formula  space group  method  constant-volume specific heat (Cv, 298 K) [kJ/(kg K)]
monoclinic Cs2NaAsO4  P2_1/m  r²SCAN  0.384